Simulation summary

C at the asymmetric 31° grain boundary (-5 -3 4)/(-3 2 1) in θ-CuAl2, lowest-energy structure located, 3.63 solutes per nm² / RPBE (remark: not checked against measurements; the solute changed the boundary's structure; a lower structure may exist) / segregation energy averaged over the solute atoms (from the most favourable site in bulk CuAl2, negative for binding) -0.53 eV